First-principles data

A surface O atom (bonded to H and 2 Hf; 0.6 Å below the adsorbate-free surface's top heavy atom) beside the adsorbed product of the step O-H* + Zr(NMe2)4 → O-Zr(NMe2)3* + HNMe2 on hydroxyl-terminated monoclinic HfO2 (-111) (terminal OH: 2.3 nm⁻², bridging OH: 2.3 nm⁻², H2O: 2.3 nm⁻²) (θ = 0.76 nm⁻²) was studied in HSE06 ΔSCF on r²SCAN+rVV10 geometries (remark: its lab check passed, but had no case like this; the product may have lower forms), where its BE(O 1s) relative to E_vac of the surface prior to adsorption (single-line experimental calibration) equals 535.82 eV and its XPS chemical shift of O 1s from the substrate component equals 1.10 eV.
The etch step Cl2(g) → Cl (held as an anion, near the surface but with no covalent bond to it) + Cl (on the site's own Si and its neighbour Si), with the surface's Si-Si parted (the first reaction of Cl2 near the Si-Ge back bond of (*Ge)(*Si)(*SiCl)SiCl; Ge in place of one of the site's Si neighbours) on (100) silicon with a 2×1 dimer reconstruction and every dimer atom singly Cl-terminated (simulation cell of 1.18 nm²) was studied in r²SCAN+rVV10, where its change in outward dipole moment per cell from the initial surface to the transition state equals -0.09 e Å, its net charge on the reacting Si atom at the transition state from Hirshfeld population analysis equals 0.12 e and its outward dipole moment of the cell with the products adsorbed, relative to the unreacted surface equals -0.78 e Å.